Simulation summary

Crystal & Space group & Functional & Result \\
\hline
CaRh₂P₂ (calcium rhodium phosphide) & P3₂21 & DFT-r2SCAN & electron effective mass in the ab plane 0.44 mₑ; electron effective mass along the c axis 0.59 mₑ \\
Rb3LiCu2Cl8 & C2/m & r2SCAN+rVV10 & electron mass parallel to the b-axis 3.9 mₑ; conduction-band effective mass at 3° from the a axis 4.8 mₑ; electron effective mass at 3° from the normal to the ab plane 20 mₑ \\
RuBrCl5 & C2/c & r2SCAN+rVV10 & effective mass of electrons in the [101] direction 5.9 mₑ; electron mass parallel to the b-axis 9.9 mₑ; electron effective mass along an axis tilted 18 degrees from [101̄] 42 mₑ \\
NbS₃ (niobium sulfide) & P2₁/c & r2SCAN+rVV10 & electron mass parallel to the b-axis 0.32 mₑ; conduction-band effective mass along a 0.68 mₑ; electron effective mass along the c axis 4.2 mₑ \\
Pu₂H₂Br₃Cl & P3m1 & r2SCAN+rVV10 & electron effective mass in the ab plane 15 mₑ \\
KLiPuS₃ (potassium lithium plutonium sulfide) & Cmcm & DFT-r2SCAN & electron effective mass along the c axis 2.8 mₑ; conduction-band effective mass along a 8.4 mₑ \\
MgAlCrS₄ (magnesium aluminum chromium sulfide) & Imma & DFT-r2SCAN & conduction-band effective mass along a 0.61 mₑ; electron mass parallel to the b-axis 0.73 mₑ; electron effective mass along the c axis 1.8 mₑ \\
Hf2ON2 & P1 & DFT-r2SCAN & effective electron mass at 12° to the a* axis 0.59 mₑ; electron effective mass along an axis tilted 12 degrees from [011̄] 0.66 mₑ; effective mass of electrons in the [011] direction 0.83 mₑ \\
NbON & P2₁/m & DFT-r2SCAN & electron mass parallel to the b-axis 0.49 mₑ; electron effective mass along an axis tilted 15 degrees from [101̄] 0.55 mₑ; electron effective mass along an axis tilted 3 degrees from [101] 1.3 mₑ \\
Pb₄SeBr₆ & Imm2 & r2SCAN+rVV10 & conduction-band effective mass along a 0.26 mₑ; electron mass parallel to the b-axis 0.41 mₑ; electron effective mass along the c axis 0.60 mₑ \\
C₃H₁₂GaP & P2₁/m & r2SCAN+rVV10 & effective electron mass at 16° to the c direction 0.58 mₑ; electron mass parallel to the b-axis 0.73 mₑ; effective electron mass at 16° to the a* axis 0.97 mₑ \\
SrMn(SeO3)2 & P21/c & r2SCAN+U & effective electron mass at 8° to the a* axis 4.4 mₑ; effective electron mass at 8° to the c direction 6.5 mₑ; electron mass parallel to the b-axis 11 mₑ \\
CsBaCo₂Br₈ (cesium barium cobalt bromide) & P1̄ & r2SCAN+U+rVV10 & conduction-band effective mass along a 20 mₑ \\
Ca4SiP4 & P42/nmc & DFT-r2SCAN & electron effective mass in the ab plane 0.50 mₑ; electron effective mass along the c axis 1.7 mₑ \\
Ba₂GaNbO₆ (barium gallium niobium oxide) & R3̄m & DFT-r2SCAN & electron effective mass in the ab plane 1.6 mₑ; electron effective mass along the c axis 7.4 mₑ \\
C₁₄H₁₄Cl₂Sn & C2/c & r2SCAN+rVV10 & electron effective mass at 14° from the normal to the ab plane 2.0 mₑ; electron mass parallel to the b-axis 3.4 mₑ; conduction-band effective mass at 14° from the a axis 6.1 mₑ \\